Computed values

Formula	System	Functional	Remark	Result
Σ3 (110)/(114)[1-10] asymmetric tilt grain boundary in rock-salt TaC	-	PBEsol + Landauer transport	the same calculation in r2SCAN missed its lab check on pure metals' clean boundaries	specific resistance 1.58 fΩ m²; mean electron reflection probability (incident from the (110) grain) 63.2 %; mean electron reflection probability (incident from the (114) grain) 61.9 %; Landauer conductance per area 0.3947 ×10¹⁵ S/m²
(31-42) twin grain boundary in hcp titanium	-	r2SCAN + Landauer transport	this method missed its lab check; may depend on the cell's size	specific resistance 3.09 fΩ m²; mean electron reflection probability 65.2 %; Landauer conductance per area 0.2108 ×10¹⁵ S/m²
asymmetric 61.9° grain boundary (1 -5 5)/(-7 -1 1) (Σ17) in CsCl-type OsAl	-	r2SCAN + Landauer transport	this method missed its lab check on pure metals' clean boundaries; a form of nearly equal energy has another resistance	specific resistance 1.95 fΩ m²; mean electron reflection probability (incident from the (1 -5 5) grain) 73.0 %; mean electron reflection probability (incident from the (-7 -1 1) grain) 71.0 %; Landauer conductance per area 0.3698 ×10¹⁵ S/m²
Ru(0001) / 3-atomic-plane TaN(111) (rock salt, Ta termination) / Ru(0001), with hcp Ru	bottom layer first, near-coincidence cell with 4, 3 and 4 surface unit cells, strain no more than 0.3%, twist angles between neighbouring crystals' close-packed directions θ_1 = 30°, θ_2 = 30°	LAK + Landauer transport	the same calculation in r2SCAN missed its lab check on sharp joins of pure metals; an idealized interface	specific resistance 0.946 fΩ m²; mean electron reflection probability 61.2 %; Landauer conductance per area 0.6473 ×10¹⁵ S/m²
the Σ55 (756)[11-2] symmetric tilt grain boundary in fcc Ir	-	PBEsol with spin–orbit coupling + Landauer transport	the same calculation in r2SCAN missed its lab check	specific resistance 0.509 fΩ m²; mean electron reflection probability 48.3 %; Landauer conductance per area 0.9484 ×10¹⁵ S/m²
the (31-44) twin boundary in WC-type TaN	-	LAK + Landauer transport	the same calculation in r2SCAN missed its lab check on pure metals' clean boundaries; a lower structure may exist; sensitive to the cell, as the crystal has few channels	specific resistance 200 fΩ m²; mean electron reflection probability 83.0 %; Landauer conductance per area 0.004149 ×10¹⁵ S/m²
the bcc Mo(110) / Al4-terminated Pnma Al3Ni(011) junction	listed from the bottom up, matched at 8:1 surface cells, strained by up to 2.2%, each crystal's close-packed rows turned from the last one's by 12°	r2SCAN + Landauer transport	this method missed its lab check on sharp joins of pure metals; an idealized interface	specific resistance 3.45 fΩ m²; mean electron reflection probability (incident from the lower Mo) 82.1 %; mean electron reflection probability (incident from the upper Al3Ni) 58.6 %; Landauer conductance per area 0.2039 ×10¹⁵ S/m²
contact between two (111) faces of Al3Sc in the L12 structure with 8.1 carbon atoms per square nanometer in between	stacking from bottom to top, close-packed rows parallel, leads aligned	PBEsol + Landauer transport	the same calculation in r2SCAN missed its lab check on sharp joins of pure metals; an idealized interface; a lower structure may exist	specific resistance 1.98 fΩ m²; mean electron reflection probability 51.9 %; Landauer conductance per area 0.2626 ×10¹⁵ S/m²
Σ41 (338)[1-10] symmetric tilt grain boundary in bcc Nb	-	r2SCAN + Landauer transport	this method missed its lab check; may not be converged	specific resistance 0.634 fΩ m²; mean electron reflection probability 54.6 %; Landauer conductance per area 0.8617 ×10¹⁵ S/m²
fcc Rh(001) / fcc Ir(001) interface	lowest layer listed first, strain within 0.6%, close-packed rows parallel	PBEsol with spin–orbit coupling + Landauer transport	the same calculation in r2SCAN missed its lab check; an idealized interface	specific resistance 0.0847 fΩ m²; mean electron reflection probability (incident from the lower Rh) 22.2 %; mean electron reflection probability (incident from the upper Ir) 7.79 %; Landauer conductance per area 1.769 ×10¹⁵ S/m²
bcc Nb(110) / bcc Mo(110) junction	lowest layer listed first, strain within 2.4%, close-packed rows parallel	LAK + Landauer transport	the same calculation in r2SCAN missed its lab check; an idealized interface	specific resistance 0.865 fΩ m²; mean electron reflection probability (incident from the lower Nb) 65.0 %; mean electron reflection probability (incident from the upper Mo) 42.5 %; Landauer conductance per area 0.6215 ×10¹⁵ S/m²
bcc-W(110)/fcc-Cu(111) interface at an interfacial C coverage of 7 atoms nm⁻²	stack given from the bottom upwards, 14:18 matched surface cells, coherency strain up to 1.3%, azimuthal misorientation 6° between successive crystals' close-packed rows	r2SCAN + Landauer transport	this method missed its lab check on sharp joins of pure metals; an idealized interface; a lower structure may exist	specific resistance 1.55 fΩ m²; mean electron reflection probability (incident from the lower W) 52.6 %; mean electron reflection probability (incident from the upper Cu) 65.8 %; Landauer conductance per area 0.3819 ×10¹⁵ S/m²
Σ19 (116)[1-10] symmetric tilt grain boundary in bcc Mo	-	PBEsol + Landauer transport	the same calculation in r2SCAN missed its lab check	specific resistance 0.824 fΩ m²; mean electron reflection probability 51.2 %; Landauer conductance per area 0.6217 ×10¹⁵ S/m²
the Σ3 (55-1)/(117)[1-10] asymmetric tilt grain boundary in rock-salt ZrN	-	PBEsol + Landauer transport	the same calculation in r2SCAN missed its lab check on pure metals' clean boundaries; may include another fault beside the boundary; a lower structure may exist	specific resistance 1.88 fΩ m²; mean electron reflection probability (incident from the (55-1) grain) 68.5 %; mean electron reflection probability (incident from the (117) grain) 66.4 %; Landauer conductance per area 0.3588 ×10¹⁵ S/m²
Σ13 (320)[001] symmetric tilt grain boundary in CsCl-type IrAl	-	LAK + Landauer transport	the same calculation in r2SCAN missed its lab check on pure metals' clean boundaries; may not be converged	specific resistance 9.12 fΩ m²; mean electron reflection probability 72.0 %; Landauer conductance per area 0.07899 ×10¹⁵ S/m²
the Σ77 (645)[11-2] symmetric tilt grain boundary in CsCl-type NiAl	-	r2SCAN + Landauer transport	this method missed its lab check on pure metals' clean boundaries; a lower structure may exist	specific resistance 0.648 fΩ m²; mean electron reflection probability 41.0 %; Landauer conductance per area 0.6325 ×10¹⁵ S/m²